Computed values

Formula  System  Method  Remark  Result
θ-TaN(0001), with a full layer of NH in the places of the next N  H2 adsorbed, A = 0.89 nm² per cell  r²SCAN+rVV10  -  smallest adsorbate–substrate H–H separation 2.27 Å; net Bader charge on the adsorbed molecule 0.00 e
bare Mo(110) surface  H2 adsorbed on a full inhibitor layer of 1,3-dimethylimidazol-2-ylidene (bound by IMe → C5H7N2* + ½ H2; 2.6 per nm²), A = 1.54 nm² per cell  r²SCAN+rVV10  -  smallest adsorbate–substrate H–H separation 2.37 Å; net Bader charge on the adsorbed molecule -0.01 e
H-terminated 4H-SiC(0001) (one H per surface Si atom)  tetrakis(dimethylamido)hafnium adsorbed, A = 0.98 nm² per cell  r²SCAN+rVV10  on the hexagonally stacked one of this polytype's two terraces  smallest adsorbate–substrate H–H separation 2.32 Å; net Bader charge on the adsorbed molecule -0.01 e
dimerized Si(100)-(2×1) surface saturated with one H atom per dimer atom  bis(cyclopentadienyl)dihydridomolybdenum adsorbed, A = 1.18 nm² per cell  r²SCAN+rVV10  -  smallest adsorbate–substrate H–H separation 2.47 Å
a-Al2O3 with an OH site density of 7.2 sites/nm²  bis(tert-butylimido)bis(dimethylamido)molybdenum adsorbed on a full inhibitor layer of acetylacetone (enol) (bound by Hacac + OH* → C5H7O2* + H2O; 3.6 per nm²), less one molecule per cell,, A = 1.11 nm² per cell  r²SCAN+rVV10  crowded by its periodic images; one patch of a glass that a learned potential made; the slab has a lower form  smallest adsorbate–substrate H–H separation 2.00 Å; precursor Mo height relative to the top of the undisturbed layer (highest heavy atom) 0.8 Å; net Bader charge on the adsorbed molecule 0.02 e
AlN(0001) with a mixed 3:1 NH2:NH3 termination, one group on every top Al atom  3-hexyne adsorbed, A = 1.00 nm² per cell  r²SCAN+rVV10  the polar slab has an unscreened field  smallest adsorbate–substrate H–H separation 2.24 Å; net Bader charge on the adsorbed molecule -0.01 e
non-crystalline Si3N4 with 4.3 surface NH2 and 4.3 surface NH per square nanometer  bis(cyclopentadienyl)dimethylhafnium adsorbed on a full inhibitor layer of butanal (bound by butanal → C4H8O*; 0.9 per nm²), A = 1.16 nm² per cell  r²SCAN+rVV10  one patch of a glass that a learned potential made; the slab has a lower form  smallest adsorbate–substrate H–H separation 1.99 Å; precursor Hf height relative to the top of the undisturbed layer (highest heavy atom) -1.4 Å; net Bader charge on the adsorbed molecule 0.00 e
a-Ta2O5 (4.7 OH/nm²) bearing O-MoO2Cl* from O-H* + MoO2Cl2 → O-MoO2Cl* + HCl  H2 adsorbed, A = 1.27 nm² per cell  r²SCAN+rVV10  one patch of a glass that a learned potential made; the precursor's own reaction is doubtful; the reference surface relaxed to a lower form; the slab has a lower form  smallest adsorbate–substrate H–H separation 2.09 Å; net Bader charge on the adsorbed molecule 0.01 e
methylated amorphous SiO2 (a model of SiOCH), with 2.8 Si-CH3 and 1.4 OH per nm²  tricarbonyl(trimethylenemethane)ruthenium adsorbed on a full inhibitor layer of (dimethylamino)dimethyl(octyl)silane (bound by SiMe2(nOct)(NMe2) + H* → SiC10H23* + C2H7N; 0.7 per nm²), 1.45 nm² cell  r²SCAN+rVV10  one patch of a glass that a learned potential made; the slab may have a lower form  smallest adsorbate–substrate H–H separation 2.19 Å; precursor Ru height relative to the top of the undisturbed layer (highest heavy atom) 2.0 Å; net Bader charge on the adsorbed molecule 0.00 e
hydroxylated monoclinic ZrO2 (-111) surface with a bridging OH density of 4.5 nm⁻²  H2 adsorbed on a full inhibitor layer of butanal (bound by butanal + H* → C4H9O*; 3.0 per nm²), A = 1.33 nm² per cell  r²SCAN+rVV10  the reference surface relaxed to a lower form  smallest adsorbate–substrate H–H separation 2.11 Å; net Bader charge on the adsorbed molecule 0.00 e